DFT results

Calculations on ZnSc8Ti9N18 (R-3m) with r²SCAN yield a lowest plasma energy ħω_p over all polarisations of 3.28 eV, an intermediate principal plasma energy normalized to the largest of 1, a total solar absorptance of a smooth, flat surface of 49 %, a visible light transmittance of a film 10 nm thick of 68 %, a plasmonic quality factor −ε1/ε2 at 633 nm of 0.00 and a reflectance at 633 nm of 18 %.
Calculations on ZnMg3Ca2P4 (No. 164) with r2SCANh, of the electrons alone, at long wavelengths yield an optical birefringence of 0.033 and a refractive index n of 2.695.
Calculations on Nb4MgO10 (No. 1) with HSE yield a calculated direct gap Eg^dir of 1.32 eV.
Calculations on In2Si2O5 (No. 60) with HSE yield a mean atomic volume of 18 Å³ per atom.
Calculations on LaCa2Na5N2 (No. 164) (spin-orbit: if heavy) with r²SCAN yield a ρ(300 K) for 8 nm × 8 nm wire (r2SCAN, SOC-corrected where applicable) of 15.5 micro-ohm cm.
Calculations on K2GeH2 (No. 2) with r²SCAN yield a formation energy of -0.1 eV atom⁻¹.
Calculations on Sn2InNiCo2 (No. 65) with r²SCAN yield a largest atomic magnetic moment of 1.18 Bohr magnetons, a magnetization of 0.00 T, a magnitude of the spin polarization at the Fermi level of 0.00 % and an E(lowest non-FM order) − E(FM) of -30 meV per magnetic atom.
With r²SCAN, we obtain for Zr2O3S (No. 29) a magnetic moment of 0.0 Bohr magnetons per atom.
With r²SCAN, we obtain for KFeS2 (potassium iron disulfide) (No. 14) a formation energy of -1.0 eV atom⁻¹.
Calculations on the (001) Zr9S2 surface (No. 14) with r²SCAN (remark: perhaps lowered by a distortion) yield a surface energy σ of 1.5 J m-2.
With r2SCAN+rVV10, we obtain for rock salt terbium monotelluride a shear modulus G of 26 GPa and a Young's modulus E of 71 GPa.
Calculations on GdAu3O6 (R-3) with HSE06, on the structure from r2SCAN, of the electrons alone, at long wavelengths yield a Δn (HSE06) of 0.186 and an index of refraction calculated with HSE06 of 2.488.
With r²SCAN, we obtain for the (301) In2Cu2Pd5 surface (No. 123) a surface energy σ of 1.2 J m-2.
Calculations on RuTi2O6 (No. 136) with derived from displacements and Berry phases for the dielectric response (r2SCAN) yield a mean polar phonon frequency of 163 1/cm.
With time-dependent r2SCAN, we obtain for Re5MoB2 (No. 38) a main peak position of the TDDFT energy-loss function of 28.3 eV.
With r²SCAN, we obtain for Sc2BO (Cmcm) a shear modulus G of 115 GPa and a Young's modulus E of 277 GPa.
With Boltzmann equation in the hybrid HSE06, we obtain for Y2O2Se (P-3m1) (temperature: 300) an average κL at room temperature (HSE06, BTE) of 14.12 W/(m K), a lowest directional lattice thermal conductivity at room temperature from the Boltzmann transport equation with HSE06 of 12.86 W/(m K), a max/min LTC anisotropy at room temperature (DFT-HSE06 + BTE) of 1.15, a mean relative phonon linewidth at room temperature (BTE, HSE06) of 1.22 % and a coherence fraction κC/κL at room temperature (HSE06, BTE) of 0.95 %.
With r²SCAN, we obtain for Rb2ZnGaAs2Br (I-4m2) a formation energy of -0.9 eV atom⁻¹.
With Boltzmann equation in PET-MAD, on a structure that the potential relaxed and DFT didn't, we obtain for Cu3CsO2 (No. 164) (temperature: 300) an off-diagonal share of the lattice thermal conductivity at room temperature in an MLIP-based BTE calculation of 11.00 %, a fraction of the scattering of heat-carrying phonons arising from four-phonon (4ph) processes at room temperature in a Boltzmann transport calculation with a machine learning interatomic potential (MLIP) of 20.0 %, a thermal-conductivity-weighted median phonon mean free path at room temperature from the BTE with a machine-learning interatomic potential of 3.3 nm, a 300 K lattice thermal conductivity (LTC) along a from the Peierls–Boltzmann equation using a machine-learned potential of 1.48 W/(m K), a lattice thermal conductivity along the b axis at room temperature from the Boltzmann transport equation with a machine-learning potential of 1.48 W/(m K) and a κL,c(300 K) from MLIP + phonon BTE of 0.58 W/(m K).
Calculations on Zn2CdMgSi3As6S (No. 1) with r2SCANh yield a magnetic moment of 0.0 Bohr magnetons per atom.
With r²SCAN, we obtain for wurtz-stannite CdCu2SiSe4 a magnetic moment of 0.0 Bohr magnetons per atom.
With r²SCAN, we obtain for Ir2SnSb (Pmc21) a mean atomic volume of 19 Å³ per atom.
With HSE, we obtain for ZnCu2SiTe3S (No. 8) a calculated direct gap Eg^dir of 1.26 eV.
Calculations on Al2ZnCsAs3 (No. 131) (temperature: 300) with Boltzmann equation in PET-MAD, on a structure that the potential relaxed and DFT didn't yield an off-diagonal share of the lattice thermal conductivity at room temperature in an MLIP-based BTE calculation of 2.13 %, a fraction of the scattering of heat-carrying phonons arising from four-phonon (4ph) processes at room temperature in a Boltzmann transport calculation with a machine learning interatomic potential (MLIP) of 9.1 %, a thermal-conductivity-weighted median phonon mean free path at room temperature from the BTE with a machine-learning interatomic potential of 89.0 nm, a 300 K lattice thermal conductivity (LTC) along a from the Peierls–Boltzmann equation using a machine-learned potential of 5.64 W/(m K), a lattice thermal conductivity along the b axis at room temperature from the Boltzmann transport equation with a machine-learning potential of 5.64 W/(m K) and a κL,c(300 K) from MLIP + phonon BTE of 6.03 W/(m K).